Ag3AuCd4Sb4 (P-43m) / DFT (PBE) (remark: doubtful: the cell and its end members may not have kept one structure) / mixing energy relative to AuCdSb and AgCdSb in the F-43m structure: 1.516 meV per atom